{"compound": "O-vacancy defect in an a-In-Zn-O film composition of In:Zn = 1:3 (atomic)", "system": "N = 153 atoms, sample 1, EF − E_CBM = 0, with respect to ½O2", "method": "HSE06", "remark": "a learned potential made the glass; not checked against measurements", "formation energy at the most stable site (charge +2) [eV]": 2.05, "formation energy at the most stable site (charge 0) [eV]": 2.47}
{"compound": "V_O defect in amorphous In-Ga-Zn oxide, In/Ga/Zn = 4/1/1", "system": "N = 174 atoms, sample 5, EF − E_CBM = 0, with respect to ½O2", "method": "HISS", "remark": "a learned potential made the glass; not checked against measurements", "formation energy at the most stable site (charge 0) [eV]": 2.97}